First-principles data

Task: estimate the r2SCAN meta-GGA result for the (110) surface of BaCuTeF (P4/nmm).
Answer: surface energy 0.47 J/m2

Task: estimate the r2SCAN meta-GGA result for the orthorhombic Fe3LaO6 (110) surface (Iba2, no. 45) (remark: perhaps lowered by a distortion).
Answer: surface energy 1.04 J/m2

Task: estimate the r2SCAN+rVV10 result for the spinel magnesium scandium selenide (310) surface.
Answer: surface energy 0.77 J/m2

Q: What does r2SCAN+D4 give for the (011) surface of S (Pnnm)?
A: The surface energy is 0.11 J/m2.

Q: What does r2SCAN+rVV10 give for the (100) surface of tetragonal InTe (I4/mcm)?
A: The surface energy is 0.30 J/m2.

Task: estimate the r2SCAN+rVV10 result for the (01-12) surface of Cu2CrV3S8 (R-3m).
Answer: surface energy 0.77 J/m2

Q: What does r2SCAN meta-GGA give for the (21-30) surface of CsAu (P63/mmc)?
A: The surface energy is 0.09 J/m2.

Q: What does r2SCAN meta-GGA give for the (11-20) surface of CoCuGa3 (P3m1) (no spin)?
A: The surface energy is 1.32 J/m2.

Task: estimate the r2SCAN meta-GGA result for the (102) surface plane of tetragonal LiGaS2 (lithium gallium sulfide) (I-42d, no. 122).
Answer: surface energy 0.62 J/m2

Q: What does r2SCAN meta-GGA give for the (112) surface plane of orthorhombic Ge3N4 (germanium(IV) nitride) (Cmcm, no. 63) (remark: perhaps lowered by a distortion)?
A: The surface energy is 0.22 J/m2.

Task: estimate the r2SCAN meta-GGA result for the (100) surface of spinel ZnCr2S4 (Fd-3m).
Answer: surface energy 0.87 J/m2

Task: estimate the r2SCAN meta-GGA result for the orthorhombic ZnPd3Mn4 (100) surface (Pmmm, no. 47).
Answer: surface energy 1.62 J/m2

Task: estimate the r2SCAN meta-GGA result for the γ-trilithium phosphate (011) surface.
Answer: surface energy 0.75 J/m2

Task: estimate the r2SCAN meta-GGA result for the Heusler FeCo2Si (211) surface.
Answer: surface energy 2.66 J/m2

Q: What does r2SCAN meta-GGA give for the (110) surface plane of tetragonal MnPt (platinum manganese) (P4/mmm, no. 123)?
A: The surface energy is 2.09 J/m2.

Task: estimate the r2SCAN meta-GGA result for the (02-21) surface of Ti5Si (R32).
Answer: surface energy 2.13 J/m2